According to r²SCAN+rVV10, Ag₄Sn in I4/m has an average volume per atom of 18.1 Å^3/atom.
According to HSE06 hybrid DFT, CaHfTeO6 in P312 has a computed smallest direct gap of 4.89 eV.